DFT results

| Compound | Case | Theory | Remark | ΔBE(Zr 3d5/2) vs. the substrate peak [eV] |
|---|---|---|---|---|
| bare m-ZrO$_{2}$($\bar{1}$11) surface | surface Zr atom (bonded to 6 O and H; 1.3 Å below the adsorbate-free surface's top heavy atom) beside intact adsorbed trisilylamine, θ = 0.75 nm⁻² | HSE06 ΔSCF on r²SCAN+rVV10 geometries | its lab check passed, but had no case like this; at best metastable, as a reacted form is lower; less sure for a transition metal in a compound | -0.04 |